Calculated properties

[RPBE ΔSCF on r2SCAN+rVV10 geometries] bare Rh(111), surface Rh atom (bonded to 9 Rh, and to Cl of the adsorbate; level with the adsorbate-free surface's top heavy atom; one of 3 alike) beside the adsorbed product of the step AlCl3 → AlCl2* + Cl*, coverage 1.01 per nm² (remark: its lab check passed, but had no case like this; the product may have lower forms): Rh 3d5/2 core-level binding energy (CLBE, Fermi-level reference, aligned to one measured peak) = 306.89 eV, Rh 3d5/2 relative binding energy (substrate line set to zero) = -0.33 eV